Simulation summary

tetragonal Sc2Ti2Sn2O (I4/mmm), (100) surface plane, t_film = 8.2 Å by GGA-PBEsol -> work function Φ 3.63 eV
tetragonal Ir4Ni (I4/m), (100) surface plane, t_film = 8.9 Å by GGA-PBEsol -> work function Φ 5.10 eV
Ir2Si (Pnma), (010) surface, 4.0 Å film by r²SCAN -> work function Φ 5.16 eV
TiAu, film, in (100) orientation,, ≈14 Å thick, Au → Pt substitution at the outermost Au sites by GGA-PBEsol -> work function Φ 4.38 eV
monoclinic Pt2Ag (P21/m), (100) surface plane, t_film = 8.1 Å by HSE -> work function Φ 4.77 eV
tetragonal Pd4Cu (I4/mmm), (110) surface plane, t_film = 5.8 Å by GGA-PBEsol -> work function Φ 5.16 eV
LaIr2Al2, film, in (100) orientation,, slab thickness of about 8 Å, indexed in the ordered cell, Al atoms nearest the surface replaced with In by DFT-LDA -> work function Φ 4.15 eV
cubic Cr4AlTe8 (F-43m), (001) surface plane, t_film = 11.1 Å by HISS (remark: doubtful: this k-mesh is coarse for a metal) -> work function Φ 5.73 eV
tetragonal FeAlO4 (I41md), (100) surface plane, t_film = 9.3 Å by r²SCAN (remark: not the ground state) -> work function Φ 7.78 eV
orthorhombic VCr2 (Cmcm), (010) surface plane, t_film = 12.2 Å by r²SCAN -> work function Φ 4.89 eV
tetragonal Si2C (I41/amd), (110) surface plane, t_film = 5.7 Å by DFT-LDA -> work function Φ 5.08 eV
Pd2Al, film, in (001) orientation,, ≈15 Å thick, Pd → Pt substitution at the outermost Pd sites by HSE (remark: doubtful) -> work function Φ 5.27 eV
orthorhombic TiCoGa2 (Cmcm), (001) surface plane, t_film = 6.2 Å by DFT-LDA -> work function Φ 4.33 eV
rhombohedral TiMoC (R3m), (11-20) surface plane, t_film = 9.1 Å by GGA-PBEsol -> work function Φ 3.42 eV
Sc2AsSe, film, in (11-20) orientation,, ~10 Å thick ({110} of the parent cubic lattice) by GGA-PBEsol -> work function Φ 3.47 eV
Ag4SnSb (P4/mmm), (110) surface, 10.5 Å film by vdW-DF-cx -> work function Φ 4.51 eV